Simulation summary

Within LAK, TaTi2C2Si [P-6m2] is found to have a density of states within about 0.4 eV of the Fermi level of 0.358 states/eV per atom.
Au₂CuSn₃ [#193] was studied in PBEsol, where its density of states within about 0.4 eV of the Fermi level equals 0.354 states/eV per atom.